elemental silicon [No. 227], ordered alloy with Ge substituting for 1 of 2 Si atoms, cell formula SiGe, SG F4̄3m, charge 0, tensile axis [111], other σ_ij = 0; DFT-r2SCAN; shortest interatomic distance d(Si–Ge) at the highest stress for pairs that were neighbours before straining: 2.43 Å; largest separation of initially neighbouring silicon and germanium atoms at the highest stress reached: 2.80 Å